Calculated properties

## bare Cu(111) slab, bis(diethylamino)silane adsorbed, 1.48 nm² supercell
r2SCAN+rVV10 results
Δμ per cell on adsorption (positive for positive end outward): 0.94 e Å
change in work function upon adsorption: -1.15 eV
ZPE correction to the adsorption energy: -0.03 eV
harmonic adsorption entropy at 250 °C and 1 bar: -230 J/(mol K)

## amorphous 1:1:4 indium-gallium-zinc oxide, O atom (bonded to 1 In and 3 Zn; 2.67 Å from the defect) (the higher in shift of 2 such) at an O vacancy holding one H (charge -1; as H on metal; the missing O was bonded to 4 Zn; nearest metals Zn at 1.5 Å, Zn at 1.7 Å, In at 2.1 Å, Zn at 2.7 Å and Zn at 3.3 Å)
DFT-r2SCAN results
remark: not checked against measurements; a learned potential made the glass; it may ionize in a larger cell; metals trap two of the electrons, and in HSE06 such forms are almost never as stable as charge +1; without the cell's charged background, about 0.2 eV higher per unit of positive charge; with the core hole its sign may differ
initial-state O 1s binding energy relative to the average for oxygen in the defect-free film: -0.11 eV
initial-state O 1s core-level binding energy shift relative to the same atom in the defect-free structure: -0.08 eV

## Si-N bond-breaking reaction in wet etching of silicon nitride by aqueous F⁻ (cluster model Si(NH$_2$)(OH)$_2$-NH$_2$), extra explicit waters: 3, etchant: 1 M, mechanism: associative
ωB97M-V/SMD//B3LYP-D4 results
remark: this method missed its lab check; in ωB97M-V/SMD it lies below a neighboring minimum, so is no barrier from that side
Gibbs free energy of TS3 (H transfer) relative to the separated reactants at 25 °C: 31.3 kJ mol⁻¹

## sapphire (alumina), Cu–N defect pair (Cu$_\text{i}$–N$_\text{O}$), energetically preferred configuration in each charge state
DFT-HSE06 results
remark: the supercell may bias an open shell's anisotropy; not checked against measurements
lowest principal value of the elastic dipole tensor for q = +2, E$_F$ = E$_{VBM}$ (positive = expansive): 9.3 eV
intermediate principal component of the defect elastic dipole in charge state +2, Fermi energy at the valence-band maximum, positive for a defect that expands the host: 10.2 eV
highest principal component of the elastic dipole tensor, P$_{max}$ (charge state +2, Fermi level at the valence band maximum, positive for expansion of the host): 41.5 eV